PBEsol+DMFT run on TaMn2Si in Fm-3m, (110) surface, 8.2 Å film finished: maximum long-time d-shell magnetic moment in the paramagnetic phase = 1.372 μB, maximum instantaneous local moment of a d shell = 2.334 μB, effective mass enhancement = 2.309
PBEsol+DMFT run on ilmenite cadmium titanium oxide in No. 148 finished: maximum long-time d-shell magnetic moment in the paramagnetic phase = 0.036 μB, maximum instantaneous local moment of a d shell = 1.167 μB